DFT results

bare Cu(111), ordered monolayer of the amine C18H39N (R-NH2 → RNH2*, R = octadecyl) by r²SCAN+rVV10 on rev-vdW-DF2 geometries (remark: this kind of calculation missed its lab check) → energetically most favorable coverage on a per-molecule basis (out of 3.64, 4.55 and 5.21) 3.64 molecules/nm²